We ran optB88-vdW on rev-vdW-DF2 geometries on an ordered monolayer of the carboxylic acid C7H5F9O2 (R-COOH → RCOO* + ½ H2, R = 1H,1H,2H,2H-perfluorohexyl) on clean Cu(111) (Γ = 3.04 molecules nm⁻², 1/cell) (remark: not checked against measurements; noisy by about 0.05 eV) and found that its substrate work function before coating is 5.07 eV.

We ran optB88-vdW on rev-vdW-DF2 geometries on an ordered monolayer of the phosphonic acid C12H27O3P (R-PO(OH)2 → RPO3* + H2, R = dodecyl) on clean Mo(110) (Γ = 3.58 molecules nm⁻², 1/cell) (remark: not checked against measurements; noisy by about 0.05 eV) and found that its substrate work function before coating is 4.85 eV.

We ran optB88-vdW on rev-vdW-DF2 geometries on an ordered monolayer of the thiol C8H18S (R-SH → RS* + ½ H2, R = octyl) on clean Au(111) (Γ = 3.92 molecules nm⁻², 2/cell) (remark: not checked against measurements; noisy by about 0.05 eV; without the herringbone reconstruction) and found that its substrate work function before coating is 5.51 eV.

We ran BEEF-vdW on rev-vdW-DF2 geometries on an ordered monolayer of the thiol C6H5F9S (R-SH → RS* + ½ H2, R = 1H,1H,2H,2H-perfluorohexyl) on bare Ag(111) (2.78 molecules per nm², 1 per cell) (remark: not checked against measurements) and found that its substrate work function before coating is 4.65 eV.